Computed values

crystal  symmetry  case  method  result
pilsenite (Bi4Te3)  -  -  LDA  theoretical gap between the highest occupied and lowest unoccupied levels 0.105 eV
alpha-PbO2  -  -  PBEsol  theoretical gap between the highest occupied and lowest unoccupied levels 0.000 eV
trigonal Mg3Sb2  -  In-for-Mg substitution (In_{Mg}) (6-fold site), under -1.5% of biaxial strain in the (0001) plane, 1 in 27  AM05  theoretical gap between the highest occupied and lowest unoccupied levels 0.000 eV
trigonal ordered WS1.75Se0.25  P3m1  neutral S vacancy (V_{S}) (site 1 of 7), 48-atom cell  LDA  theoretical gap between the highest occupied and lowest unoccupied levels 0.029 eV
delafossite CuScO2  R-3m  neutral H in an interstitial position (H_{i}), 28-atom cell  HSE06  theoretical gap between the highest occupied and lowest unoccupied levels 1.477 eV; cell spin magnetic moment 1 μB; maximum local spin moment 0.217 μB
orthorhombic FeSbAs  Pmn2_1  neutral Fe vacancy (V_{Fe}), 24-atom cell  LDA  theoretical gap between the highest occupied and lowest unoccupied levels 0.000 eV
rock salt PbSe  Fm-3m  -  PBEsol  theoretical gap between the highest occupied and lowest unoccupied levels 0.093 eV
orthorhombic SnSi2Ge3  Imm2  neutral Si on the Sn site (Si_{Sn}), 30-atom cell  PBEsol  theoretical gap between the highest occupied and lowest unoccupied levels 0.106 eV
SnSi5  I-4m2  In substituting for Sn, 1 in 5  PBE  theoretical gap between the highest occupied and lowest unoccupied levels 0.000 eV
rhombohedral Al7P3As2Sb2  R3m  neutral As vacancy (V_{As}) (site 2 of 2), 56-atom cell  optB88-vdW  theoretical gap between the highest occupied and lowest unoccupied levels 0.000 eV
trigonal ordered GaTe0.5Se0.25S0.25  P3m1  neutral S vacancy (V_{S}), 32-atom cell  PBEsol+D3(BJ)  theoretical gap between the highest occupied and lowest unoccupied levels 0.136 eV
Ga5AlAs6  P3m1  neutral Ga vacancy (site 2 of 5), 36-atom cell  PBEsol  theoretical gap between the highest occupied and lowest unoccupied levels 0.000 eV
trigonal InSb  P3m1  neutral In on the Sb site (In_{Sb}), 36-atom cell  LDA  theoretical gap between the highest occupied and lowest unoccupied levels 0.000 eV
trigonal ordered W0.75Mo0.25S0.5Se1.5  P3m1  As-for-S substitution (As_{S}) (next to 3 Mo), 1 in 6  PBE+D3(BJ)  theoretical gap between the highest occupied and lowest unoccupied levels 0.000 eV
Ga7AlAs8  Cm  neutral Ga vacancy (site 1 of 5), 32-atom cell  LDA  theoretical gap between the highest occupied and lowest unoccupied levels 0.000 eV
trigonal Sn2GeSeTe2  P3m1  In-for-Sn substitution (In_{Sn}) (6-fold site), 25% In  rSCAN  theoretical gap between the highest occupied and lowest unoccupied levels 0.000 eV